Computed values

Co2CsCl6 [No. 12] | r2SCAN+U+rVV10 | distance between the nearest cobalt and chlorine atoms: 2.40 Å | distance between the nearest cesium and chlorine atoms: 3.50 Å
GaRuSc4 [No. 123] | r2SCAN | ω_p: 2.44 eV | v_F,rms: 2.35 ×10⁵ m/s | product of electrical resistivity ρ and carrier mean free path λ: 21.9 ×10⁻¹⁶ Ω m² | minimum plasma frequency: 0.93 eV | plasma frequency along the direction where it is highest: 2.92 eV | ρλ product along the best axis: 15.6 ×10⁻¹⁶ Ω m²
nickel hydride (NiH) [No. 225] | r2SCAN | formation energy from the elements: 0.0 eV per atom [observed: formation enthalpy = -4.4 kJ/mol]
Ce3AlS6 [Cmc21] | r2SCAN | formation energy from the elements: -2.2 eV per atom
RuZrC [No. 189] | r2SCAN | shear modulus: 132 GPa | tensile modulus: 338 GPa | Poisson's ratio: 0.28 | ρ_calc: 8.95 g cm⁻³ | bulk modulus of elasticity: 260 GPa | universal anisotropic index: 0.03
EuGe(PO4)2 [C2/m] | r2SCAN | V/N: 12 A^3/atom
V4O5F7 [P1] | r2SCAN+U | formation energy from the elements: -2.8 eV per atom
SnCe2Rb3S6 [No. 12] | HSE06 | theoretical energy gap: 0.4 eV
Cu6CeO8I [No. 225] | HSE06 | theoretical band gap in one spin channel: 2.67 eV
In2Ni8Sb [No. 12] | r2SCAN | lightness in the CIE L*a*b* color space: 78 | color coordinate a*: 1 | CIELAB yellow-blue coordinate b*: 10 | CIELAB chroma: 10
Nb4HfBa3O15 [No. 100] | r2SCAN | formation energy from the elements: -3.2 eV per atom
TiGe2F8 [No. 12] | r2SCAN with spin–orbit coupling | VB spin splitting: 0.00 meV | α (VB spin splitting): 0.00 eV Å | conduction-electron spin splitting: 0.00 meV | conduction-band spin-splitting coefficient α: 0.00 eV Å
elpasolite Cs2NaLaCl6 [Fm-3m] | r2SCAN+rVV10 | shear modulus: 11.8 GPa | tensile modulus: 30.2 GPa | Poisson's ratio: 0.28 | ρ_calc: 3.29 g cm⁻³ | bulk modulus of elasticity: 22.6 GPa | universal anisotropic index: 0.85 [observed: Cs2NaLaCl6 (elpasolite, Fm-3m): density = 3.26 g/cm³ (single crystal, Ce-doped)]
YbPdCu4 [F-43m] | r2SCAN | V_zz(Yb): 0.00 ×10²¹ V/m² | V_zz(Pd): 0.00 ×10²¹ V/m² | V_zz(Cu): -3.45 ×10²¹ V/m² | EFG asymmetry parameter η at the Cu site: 0.00 | magnitude of the Cu quadrupole coupling constant: 18.3 MHz | highest Cu NQR frequency: 9.17 MHz
H3O4SCl [No. 62] | r2SCAN+rVV10 | DOS effective mass m_d* of the conduction band: 1.6 m_e | effective conduction band density of states (300 K): 5e+19 per cm³ | CB1–CB2 separation: 0.07 eV | hole effective mass: 5.7 m_e | density-of-states mass m_d* for holes: 5.8 m_e | effective valence band density of states (300 K): 3.5e+20 per cm³
sodium tripolyphosphate (Na5P3O10) [No. 15] | r2SCAN | hydrostatic pressure coefficient of the energy gap: 87.7 meV/GPa | theoretical V(dE_g/dV): -4.29 eV | theoretical dE_g^dir/d ln V: -4.35 eV | bulk modulus of elasticity: 48.9 GPa
Sr(NH3)2Br2 [C2/m] | r2SCAN+rVV10 | energy separation between the two highest valence bands: 0.20 eV
Ti2CBi [No. 194] | r2SCAN | ⟨q_Bader⟩(Ti): 1.47 e | ⟨q_Bader⟩(C): -2.16 e | ⟨q_Bader⟩(Bi): -0.79 e
GaY6S5 [No. 12] | r2SCAN | C44: 74.5 GPa | C55: 74.4 GPa | C66: 56.5 GPa | C15: -23.7 GPa | C25: 23.8 GPa | C35: 0.8 GPa
Ti2Pt9Ge [P4/mmm] | r2SCAN | distance between the nearest titanium and platinum atoms: 2.74 Å | distance between nearest platinum atoms: 2.75 Å | distance between the nearest platinum and germanium atoms: 2.77 Å
SnZnLi2Te4 [No. 7] | r2SCAN+rVV10 | V_zz(Zn): -0.73 ×10²¹ V/m² | EFG asymmetry parameter η at the Zn site: 0.58 | magnitude of the Zn quadrupole coupling constant: 2.16 MHz | highest Zn NQR frequency: 0.614 MHz | V_zz(Sn): 0.99 ×10²¹ V/m² | EFG asymmetry parameter η at the Sn site: 0.25
CoC6N6H3 [P-31m] | r2SCAN | distance between the nearest carbon and nitrogen atoms: 1.15 Å | distance between the nearest nitrogen and hydrogen atoms: 1.26 Å | distance between the nearest cobalt and carbon atoms: 1.87 Å
PdIrSb [No. 11] | r2SCAN | C11: 225 GPa | C12: 123 GPa | C13: 130 GPa | C22: 218 GPa | C23: 115 GPa | C33: 243 GPa
Nb6NiGa2 [P-62m] | r2SCAN | ratio of absorption cross-section to particle volume for a small sphere suspended in water at wavelengths of 400 to 700 nm: 12 μm²/μm³ | ratio of absorption cross-section to particle volume for a small sphere suspended in water at wavelengths of 700 to 1350 nm: 3.7 μm²/μm³
CrPtGeO6 [No. 102] | r2SCAN | Curie temp.: 103 K | magnetic ordering temperature in the mean-field approximation: 132 K | Curie-Weiss temperature θ_CW: 132 K | bandwidth of the spin-wave dispersion: 65 meV | spin wave stiffness parameter D_sw: 148 meV Å² | exchange stiffness: 1.3 pJ/m
CuDy3GeS7 [No. 173] | r2SCAN | V_zz(Cu): 9.23 ×10²¹ V/m² | EFG asymmetry parameter η at the Cu site: 0.00 | magnitude of the Cu quadrupole coupling constant: 49.1 MHz | highest Cu NQR frequency: 24.5 MHz | V_zz(Ge): -1.92 ×10²¹ V/m² | EFG asymmetry parameter η at the Ge site: 0.00
GaRu2Sc3 [No. 123] | r2SCAN | shear modulus: 60.2 GPa | tensile modulus: 155 GPa | Poisson's ratio: 0.29 | ρ_calc: 6.57 g cm⁻³ | bulk modulus of elasticity: 123 GPa | universal anisotropic index: 0.07
IrNa4O4 [No. 87], Ir-193 Moessbauer spectrometry | r2SCAN | Ir isomer shift relative to Ir metal: 1.80 mm/s
BiLaOTe2 [No. 129] | r2SCAN+rVV10 | C11: 110 GPa | C12: 48.4 GPa | C13: 33.0 GPa | C33: 65.3 GPa | C44: 4.4 GPa | C66: 62.5 GPa
CeLa2Rb2S6 [No. 12] | r2SCAN+rVV10 | mean atoms-in-molecules (AIM) basin volume for Rb: 29.3 Å³ | mean atoms-in-molecules (AIM) basin volume for La: 21.6 Å³ | mean atoms-in-molecules (AIM) basin volume for Ce: 18.7 Å³ | mean atoms-in-molecules (AIM) basin volume for S: 35.8 Å³
Ga2AuCuS4 [No. 82] | r2SCAN | occupation n_3d per Cu atom: 9.8 | VBM-referenced center of mass of the occupied Cu 3d partial DOS: -1.63 eV | occupation n_5d per Au atom: 9.7 | VBM-referenced center of mass of the occupied Au 5d partial DOS: -3.30 eV | occupation n_4s per Ga atom: 1.0 | VBM-referenced center of mass of the occupied Ga 4s partial DOS: -8.56 eV
AuCuCa [No. 12] | r2SCAN | real part of the dielectric function at 633 nm: -4.7 | ε″(633 nm): 18